DFT results

* periodic (001) heterostructure of alternating BaTiO3 and CaTiO3 perovskite layers, repeating sequence of 1 then 1 cation planes, unstressed cell: HSE06 on r2SCAN+rVV10 geometries (remark: not checked against measurements) energy with respect to 0.5 BaTiO3 + 0.5 CaTiO3 in their perovskite phases 132.8 meV per formula unit